Computed values

| Formula | Case | Method | Remark | Stable charge state at the VBM of amorphous InGaZnO4 [e] | Most stable charge state when EF lies at the CBM of a-InGaZnO4 [e] |
|---|---|---|---|---|---|
| O vacancy with 2 added H atoms near the amorphous Al2O3/amorphous InGaZnO4 interface | 1.6 Å into the amorphous InGaZnO4 from interface 2 | HISS | one site in one model; shallow levels aren't counted; the passivant doesn't stay bonded at the defect; a nearby site is lower; a lower state of another sort isn't counted; includes a wider rearrangement of the stack | 4 | 2 |
| an O vacancy near the interface of amorphous SiO2 on amorphous InGaZnO4 | 2.2 Å into the amorphous InGaZnO4 from interface 1 | HSE06 | one site in one model; shallow levels aren't counted; a lower structure may be missing | 2 | 0.00 |